Simulation summary

non-crystalline SiO2 with 4.1 surface OH groups per square nanometer, reaction O-[C3H9Si]* + MoO2Cl2 → O-MoO2Cl* + [C3H9Si]Cl at a full inhibitor layer of (diethylamino)trimethylsilane (bound by SiMe3(NEt2) + H* → SiC3H9* + C4H11N; 2.8 per nm²), less one molecule per cell,, 1.45 nm² surface unit cell; ωB97M-V//r²SCAN+rVV10 (remark: not checked against measurements; one patch of a glass that a learned potential made; the slab has a lower form); ETS − E(separated reactants): 0.82 eV; activation barrier from the adsorbed state: 1.43 eV; ΔE, separated reactants → adsorbed products: -0.50 eV; reaction energy to the fully separated products, referenced to the separated reactants: 0.23 eV